Simulation summary

the relaxation of a second structure type (r2SCAN+rVV10) predicts that chalcopyrite zinc germanium phosphide has a computed Kohn–Sham gap of the α-NaFeO₂-type polymorph of 0.00 eV.